Computed values

DFT (PBE) run on GeSiCSn [P3m1], (11-20) surface, 3.7 Å film finished: E_vac − E_VBM = 4.85 eV